DFT results

crystal; symmetry; system; method; remark; substitutional energy [eV]
Cu2GeS3; Imm2; Cl substituting for S (next to 3 Cu and 1 Ge), 1 in 15; DFT (LDA); doubtful: it includes the strain energy of another functional's geometry; 0.5
monoclinic MnPt2Ag intermetallic; No. 10; Cu dopant on a Pt site (Cu_Pt), substituted fraction x = 1/16; DFT (r2SCAN); -; 0.6
cubic BaSrPt intermetallic; No. 216; Co dopant on a Pt site (Co_Pt), substituted fraction x = 1/8; MACE-MPA-0 (machine-learned potential); -; 3.1
triclinic lead tin mercury selenide (Pb3Sn2HgSe6); No. 2; Au dopant on a Pb site (Au_Pb) (site 2 of 2), substituted fraction x = 1/9; r2SCAN-L; doubtful: it includes the strain energy of another functional's geometry; 1.5
tetragonal CrAl3 intermetallic; No. 139; Fe dopant on a Cr site (Fe_Cr), substituted fraction x = 1/8; DFT (r2SCAN); -; 0.2
V2MoMn; P4/mmm; Re substituting for Mn, 1 in 8; PET-OMat-S (machine-learned potential); -; -0.4
monoclinic Pb7Se4Te3; No. 8; Cl dopant on a Se site (Cl_Se) (site 2 of 4), substituted fraction x = 1/12; DFT (r2SCAN); doubtful: it includes the strain energy of another functional's geometry; -0.1
rhombohedral SnZn2GeO6; No. 146; Al dopant on a Zn site (Al_Zn) (site 2 of 2), substituted fraction x = 1/8; rev-vdW-DF2; doubtful: it includes the strain energy of another functional's geometry; -3.1
tetragonal MnFePt3Ni3 intermetallic; No. 115; Ti dopant on a Mn site (Ti_Mn), substituted fraction x = 1/4; SevenNet-l3i5 (machine-learned potential); -; -2.1
monoclinic calcium chromium oxide (Ca2Cr2O5); No. 8; Co dopant on a Cr site (Co_Cr) (4-fold site), substituted fraction x = 1/8; DFT-PBEsol; "not the ground state; doubtful: it relaxed to a cell whose proportions differ from the given one's by over 8%"; 1.4
tetragonal barium calcium iron oxide (BaCaFe2O6); No. 123; Sr dopant on a Ca site (Sr_Ca), substituted fraction x = 1/4; WC; doubtful: it includes the strain energy of another functional's geometry; -0.2
ZrPtSi; P31m; Bi substituting for Si (next to 3 Pt and 6 Zr), 1 in 9; DFT (r2SCAN); -; 2.8
orthorhombic IrNiCu2Al4 intermetallic; No. 35; Pt dopant on an Ir site (Pt_Ir), substituted fraction x = 1/4; SevenNet-l3i5 (machine-learned potential); -; 0.1
scheelite-type calcium molybdate; -; Cr dopant on a Ca site (Cr_Ca), substituted fraction x = 1/4; hybrid DFT (HSE06); -; 4.3
stannite copper cadmium tin selenide; -; Pb dopant on a Cu site (Pb_Cu), substituted fraction x = 1/8; DFT (LDA); doubtful: it includes the strain energy of another functional's geometry; 1.2
vacancy-ordered double perovskite Rb2SnCl6; Fm-3m; Ba substituting for Rb, 1 in 8; MACE-MPA-0 (machine-learned potential); -; -2.2